Simulation summary

HSE06 on r2SCAN geometries run on amorphous 10:1:1 indium-gallium-zinc oxide, In atom (bonded to 5 O; 3.47 Å from the defect) at an O vacancy (charge 0; the missing O was bonded to 2 Ga and 1 Zn; nearest metals Ga at 1.5 Å, Ga at 1.7 Å, Zn at 2.1 Å, Ga at 3.2 Å and In at 3.5 Å) (remark: such values missed their lab check, which had only other elements; a learned potential made the glass; it may ionize in a larger cell) finished: quadrupole coupling C_Q of ¹¹⁵In = -261 MHz
rev-vdW-DF2 run on RuOF4 adsorbed on the Ru(0001) surface precovered with 4.9 × 10^14 C2H5/cm², slab cell with a surface area of 1.02 nm² (remark: the layer has a lower arrangement that the search missed; the search may have missed a lower arrangement of the layer) finished: shortest bond from adsorbate Ru to surface Ru = 2.43 Å, shortest bond from adsorbate F to surface Ru = 2.12 Å, shortest bond from adsorbate O to surface Ru = 2.01 Å, longest Ru-F bond length within the adsorbate = 2.08 Å, Ru-O bond length within the adsorbate = 2.14 Å
rev-vdW-DF2 run on the reaction HfH(cyclo[CCHCHCHCH])Cl* → HfH(cyclo[CCHCHCHCH])* + Cl* on Hf/N-terminated HfN(100) finished: Hf-Cl distance in the transition state (breaking bond) = 3.38 Å, magnitude of the transition state's imaginary frequency (rigid slab) = 85 cm-1, net Bader charge on the adsorbate in the transition state = -1.06 e, zero-point correction to the forward barrier = -0.03 eV
PBEsol (partly with r2SCAN force constants) + T-matrix and Boltzmann transport run on monoclinic HfO2 (P21/c), Co on Hf's site, charge -2, 3 unpaired electrons, no free-carrier scattering, 1e20 defects/cm³, 300 K, relaxation-time approximation (remark: the same calculation in r2SCAN missed its lab check on dopants that give free carriers; the defect's scattering is probably a little low; leaves out scattering by the defect's spin or reorientation; the host's anharmonic force constants fit less well than usual) finished: phonon frequency (below which 50% of the heat is carried) = 2.1 THz, phonon mean free path (below which 50% of the heat is carried) = 37 nm
r2SCAN run on amorphous Ga2O3, O atom (of a hydroxyl; neighbours Ga at 1.89 Å (which has 4 O), Ga at 2.05 Å (5 O); H at 0.985 Å; 0.99 Å from the defect) at interstitial H (charge -1; as a hydroxyl; nearest metals Ga at 2.3 Å, Ga at 2.3 Å, Ga at 2.4 Å, Ga at 2.5 Å and Ga at 2.9 Å) (remark: such values missed their lab check; a learned potential made the glass; metals trap two of the electrons; includes a lasting rearrangement of the glass; the sign means little, as η is near 1) finished: quadrupole coupling C_Q of ¹⁷O = 5.46 MHz, field-gradient asymmetry η = 0.83
DD-PBE0 on HSE06 geometries run on monoclinic ZrO2 (P21/c), Tc on Zr's site, charge -3, spin 1, about C1 symmetry, nucleus: Tc with 4 O at 1.98 to 2.13 Å and 2 Zr at 2.71 to 2.75 Å, part of the defect and with the most spin (remark: transition-metal guests' couplings missed their lab check; this charge is never the stable one; the ground state is unsure; the orbital term is left out, and may be large) finished: isotropic ⁹⁹Tc hyperfine coupling a = -300 MHz, axial ⁹⁹Tc hyperfine coupling b (A∥ = a + 2b) = 66.9 MHz
r2SCAN run on ruthenium dioxide (P42/mnm, no. 136), Cl trapped at a vacancy of O, Cl coordinated by 3 Ru and 5 O, vacancy formation energy included, Cl from HCl releasing H2, removed O referenced to elemental O (remark: not checked against measurements; run without spin, though r2SCAN would give the crystal moments) finished: solution energy (without zero-point energy) = 3.71 eV, solution energy (with zero-point energy) = 3.73 eV
HSE06//r2SCAN+rVV10 run on initially bare Si(111), with adatoms and rest atoms (2×2), after adsorbing 2.6 I per nm², reaction I(g) → I(surface), 1.53 nm² cell (remark: r2SCAN+rVV10 missed its lab check on metals; a rebuilt layer, which a real surface needn't reach) finished: mean reaction energy (from zero up to this coverage) = -2.97 eV